Calculated properties

Zr<sub>2</sub>Al<sub>2</sub>O<sub>7</sub> glass, reaction Zr-O + H2O → Zr-OH + H-O of one molecule with one Zr-O bond, at one 2.28 Å bond picked as typical, with the attacked Zr bonded to 8 O, and the leaving O to 2 Al and 2 Zr at angles of 99°, 102° and 135° to the bond, with the molecule beside it, before it reacts by r2SCAN+rVV10 (remark: a learned potential made the glass; other bonds change too) => Zr–O distance (attacked atom to leaving atom) 2.34 Å, distance between the attacked Zr and the O of the molecule 2.25 Å, distance between the O of the molecule and the transferred H 1.01 Å, d(O_leaving–H_transferred) 2.77 Å